Within vdW-DF-cx, trigonal Ga3AlN3P (P3m1, #156) (remark: doubtful: it includes the strain energy of another functional's geometry) is found to have a heat of formation of -0.6 eV atom⁻¹. tetragonal PdAuAgCu (I-4m2, #119) was studied in PET-OMat-S (machine-learned potential), where its heat of formation equals -0.1 eV atom⁻¹. Within HSE, tetragonal CaAuZn3 (I4mm, #107) is found to have a heat of formation of -0.4 eV atom⁻¹. Within GGA-PBEsol, orthorhombic lanthanum disulphide (LaS2) (Immm, #71) is found to have a heat of formation of -1.9 eV atom⁻¹. As measured, LaS2 (phase not stated) has a formation enthalpy of -148.3 kcal/mol (298 K). Within LDA, monoclinic ordered Mg0.5Hg0.5Te0.5Se0.5 (Cm, #8) is found to have a heat of formation of -0.6 eV atom⁻¹. trigonal BaSbAsO6 (P312, #149) was studied in r²SCAN, where its heat of formation equals -2.0 eV atom⁻¹. cubic MnFe2In (Fm-3m, #225) was studied in LDA (remark: not the ground state; doubtful), where its heat of formation equals 0.3 eV atom⁻¹. Within r²SCAN, Ga3AlO6 (R-3) is found to have a heat of formation of -2.3 eV atom⁻¹. hexagonal La2AuCuGe2 (P-6m2, #187) was studied in PET-OMat-S (machine-learned potential), where its heat of formation equals -0.8 eV atom⁻¹. Within HSE, SrPb5Si2Cl4 (C2/m) is found to have a heat of formation of -0.6 eV atom⁻¹. monoclinic Cs4H4TeS3 (Cm, #8) was studied in BLYP+D3, where its heat of formation equals -0.9 eV atom⁻¹. trigonal Ti3TaGe2 (P-3m1, #164) was studied in r2SCAN+SOC, where its heat of formation equals -0.5 eV atom⁻¹. Within GGA-PBEsol, tetragonal SrMnCuP2 (I-4m2, #119) (remark: not the ground state) is found to have a heat of formation of -0.7 eV atom⁻¹. Within PET-OMAD-S (machine-learned potential), tetragonal HfAlC2 (P4/mmm, #123) is found to have a heat of formation of -0.1 eV atom⁻¹. Within LDA, trigonal Nb2W4Mo3 (P-3m1, #164) (remark: doubtful: it includes the strain energy of another functional's geometry) is found to have a heat of formation of 0.0 eV atom⁻¹. tetragonal TiCuAl2 (P4mm, #99) was studied in AM05, where its heat of formation equals -0.2 eV atom⁻¹.